peracetic acid-mediated oxidation of the Ge–H bond of Ge(SiH3)2F-H (a molecular model of SiGe) in water, 1 M etchant, +3 explicit H2O, multi-step oxidation by r²SCAN-D4/SMD//B3LYP-D4 (remark: this method missed its lab check; B3LYP-D4 and ωB97M-V disagree, so the saddle may be misplaced; ωB97M-V's barriers for Ge and SiGe are far above those from measured etch rates) => Gibbs energy barrier at 25 °C (largest rise from the reactants or any minimum reached first) 60.9 kJ/mol, log10 of the Eyring rate per bond in s⁻¹ (25 °C, 1 mol/L of etchant) 2.1
wet-etch step in which HF in water breaks the Ga-O bond of the Ga2O3 cluster model GaF2(H2O)-OGa(OH)2(H2O), pathway with the entering group first bound to the metal, at 1 M etchant with 3 more explicit waters by ωB97M-V/C-PCM//B3LYP-D4 (remark: this method missed its lab check; the metal has fewer neighbors than in many solids, so may react far more easily than its film; the metal may hold too few waters; ωB97M-V's barriers on metals are below measured ones; forms with a further bridge, which can be much lower, were left out) => Gibbs energy barrier at 25 °C (largest rise from the reactants or any minimum reached first) 10.2 kJ/mol, log10 of the Eyring rate per bond in s⁻¹ (25 °C, 1 mol/L of etchant) 11.0